Calculations on an In atom (with a share of the trapped electrons; neighbours O at 2.09, 2.10, 2.22 and 2.26 Å; nearest metal Ga at 2.68 Å; 2.65 Å from the defect) at interstitial H (charge -1; as a hydroxyl; nearest metals Ga at 2.4 Å, Zn at 2.4 Å, In at 2.7 Å, Ga at 3.0 Å and Ga at 3.0 Å) in In-Ga-Zn oxide (amorphous, 1:3:2 metal atomic ratio) with r2SCAN (remark: such values missed their lab check, which had only other elements; a learned potential made the glass; metals trap two of the electrons, and in HSE06 such forms are almost never as stable as charge +1) yield a nuclear quadrupole interaction constant C_Q(¹¹⁵In) of 351 MHz and an electric field gradient asymmetry parameter of 0.55.
With HSE06 on r²SCAN geometries, we obtain for an In atom (bonded to 5 O; to 6 O without the defect; 2.55 Å from the defect) at an O vacancy holding one H (charge -1; as H on metal; the missing O was bonded to 3 In and 1 Zn; nearest metals In at 1.9 Å, In at 2.1 Å, In at 2.6 Å, Zn at 2.7 Å and In at 2.9 Å) in amorphous In-Zn oxide (In:Zn = 2:1) (remark: such values missed their lab check, which had only other elements; a learned potential made the glass; it may ionize in a larger cell; metals trap two of the electrons, and in HSE06 such forms are almost never as stable as charge +1) a nuclear quadrupole interaction constant C_Q(¹¹⁵In) of -219 MHz.